Q: What does r2SCAN+SOC give for the (001) surface of PtPd8Sn2 in Immm (5.9 Å film)?
A: The work function φ is 4.86 eV.

Q: What does HSE12s give for a Ga₄Al₂AsSb₅(100) slab in C2 (6.4-Å-thick slab)?
A: The conduction band minimum below the vacuum level is 4.64 eV.

Q: What does PET-OMAD-S (machine-learned potential) give for the Si_C⁰ defect in GeSi₃C in R3̄m (40 atoms per supercell, pure elements as reference)?
A: The formation enthalpy is -1.81 eV.

Q: What does mBEEF give for Pt substituting for Au in Nb2Ru2Au in P4/mbm (1 in 6) (remark: doubtful: it includes the strain energy of another functional's geometry)?
A: The substitutional energy is -0.46 eV.

Task: estimate the LDA result for a neutral Ti interstitial in TiSn3S8 in R-3m (24-atom cell, from the pure elements) (remark: doubtful: it includes the strain energy of another functional's geometry).
Answer: formation enthalpy -4.07 eV

Task: estimate the AM05 result for Pb₃Bi₂S₆ in P1̄.
Answer: calculated widest band gap in the vicinity of the Fermi level 0.594 eV and calculated occupied-unoccupied gap 0.594 eV

Task: estimate the MS0 result for a NaLi₂Sb(110) slab in Fm3̄m (12.0-Å-thick slab).
Answer: conduction band minimum below the vacuum level 2.74 eV

Q: What does mBEEF give for a KScSe₂(112̄0) slab in R3m (5.9-Å-thick slab)?
A: The valence band maximum below the vacuum level is 4.65 eV.

Q: What does r2SCANh give for Y₄Hf₂ZrO₁₂ in P1?
A: The calculated bandgap is 5.86 eV.

Task: estimate the HSE12 result for a NiAuIn₄(101) slab in P4/mmm (14.6-Å-thick slab).
Answer: work function φ 4.07 eV

Task: estimate the r²SCAN result for the V_C⁰ defect (site 1 of 2) in Ge₂Si₂C in Cm (50-atom supercell).
Answer: N(E) within ~0.4 eV of EF 0.098 states/eV per atom

Task: estimate the r²SCAN result for a CaIrO₃(0001) slab in R3̄ (14.5-Å-thick slab).
Answer: N(E) within ~0.2 eV of EF 0.294 states/eV per atom, spin polarization near EF -90.38 % and maximum site-projected spin moment 0.557 μ_B

Task: estimate the PBEsol+DMFT result for AlB2-type TiB2 in P6/mmm.
Answer: long-time d-shell moment in the paramagnet (maximum over sites) 0.023 μ_B and maximum equal-time d-shell moment 1.551 μ_B

Q: What does PBEsol give for a ZrMoN(100) slab in P4/nmm (4.8-Å-thick slab)?
A: The work function φ is 3.59 eV.

Q: What does MACE-MPA-0 (machine-learned potential) give for a RuCoNi(110) slab in I4mm (10.8-Å-thick slab)?
A: The surface energy γ is 2.42 J/m^2.

Task: estimate the r2SCAN+D3(BJ)-ATM result for the Cd_La⁰ defect in LaAgCdP₂ in P3m1 (45 atoms per supercell, pure elements as reference).
Answer: formation enthalpy 4.91 eV

Q: What does r²SCAN give for a RuCo₂PtAl₄(112̄0) slab in R3̄m (4.1-Å-thick slab)?
A: The net magnetization is 0.33 Bohr magnetons per atom.

Task: estimate the TASK result for NaLi₃O₄ in Cm.
Answer: electron effective mass m* 1.49 m0

Q: What does r²SCAN give for TiTa₂Mo in Immm?
A: The lattice parameter along the a axis is 3.247 Å, the length of lattice vector b is 4.623 Å, the c-axis lattice parameter is 9.121 Å, the density is 12.27 g/cm^3, the average distance from each atom to its closest neighbor is 2.727 Å and the smallest interatomic separation is 2.694 Å.

Task: estimate the r²SCAN result for the Au_Hg defect in CdHgOSe in Pca2₁ (1/8 substitution).
Answer: N(E) within ~0.4 eV of EF 0.138 states/eV per atom

Task: estimate the r2SCAN+SOC result for a Ta₅W₄Zn(101) slab in P4/mmm (6.3-Å-thick slab).
Answer: N(E) within ~0.2 eV of EF 0.784 states/eV per atom

Task: estimate the PBEsol result for the Br_C defect in Sc₄C₃ in I4̄3d (1/12 substitution) (remark: doubtful: a missing or small moment may come from starting with too little spin, or none).
Answer: calculated widest band gap in the vicinity of the Fermi level 0.357 eV

Q: What does r²SCAN give for the Nb_Ta defect (site 1 of 2) in K₂NaTa₃O₉ in P3̄m1 (1/6 substitution) (remark: doubtful: the cells may differ in a second way, such as a distortion that only some of them made, so their differences needn't come from the stated change)?
A: The c-axis lattice parameter is 6.894 Å, the mean distance between the dopant and its 6 nearest neighbours is 1.992 Å and the change in cell volume per atom is 0.297 %.

Q: What does PBEsol give for the V_Cu⁰ defect (4-fold site) in Ca₂LaCu₄Si₄ in Immm (33 atoms per supercell, pure elements as reference)?
A: The formation enthalpy is 1.27 eV.

Task: estimate the r²SCAN result for the O_N defect (site 2 of 4) in Ti₄Hf₃C₃N₄ in I4mm (25% O doping).
Answer: N(E) within ~0.4 eV of EF 0.332 states/eV per atom

Task: estimate the vdW-DF3-opt2 result for a thin film exposing the (100) face of YAuCuSi₂ (ca. 10 Å thick, outermost gold exchanged for palladium).
Answer: N(E) within ~0.2 eV of EF 0.370 states/eV per atom

Task: estimate the r²SCAN result for a neutral Fe vacancy (site 1 of 4) in Fe7Ni in R-3m (32-atom cell).
Answer: N(E) within ~0.4 eV of EF 0.589 states/eV per atom, spin polarization near EF -53.67 %, total spin magnetic moment of the cell 75.44 μ_B and maximum site-projected spin moment 2.863 μ_B

Task: estimate the mTASK result for the V_Sc⁰ defect (site 2 of 4) in YSc₄AlN₆ in Pm (24-atom supercell) (remark: doubtful: the moment doesn't fit the electron count, so bands are partly filled on this k-mesh).
Answer: calculated widest band gap in the vicinity of the Fermi level 1.219 eV and calculated occupied-unoccupied gap 0.000 eV

Q: What does LDA give for the Si_P defect (site 2 of 2) in In₆NP₄As in R3 (1/8 substitution)?
A: The calculated occupied-unoccupied gap is 0.000 eV.

Q: What does SevenNet-0 (machine-learned potential) give for Fe₃Al₂B₂ in Cmmm?
A: The G_VRH is 90.25 GPa, the Young's modulus E in the Hill approximation is 240.4 GPa, the VRH Poisson's ratio is 0.332, the isotropic aggregate VP is 7.792 km/s, the isotropic aggregate VS is 3.906 km/s and the Debye temperature derived from elastic moduli is 610.6 K.

Task: estimate the HSE06 result for Pt₈AgPd₃Ge₄ in Cm.
Answer: calculated bandgap 0.00 eV

Task: estimate the r²SCAN result for an Al₅P₂AsSb₂(112̄0) slab in R3m (4.1-Å-thick slab).
Answer: valence band maximum below the vacuum level 5.80 eV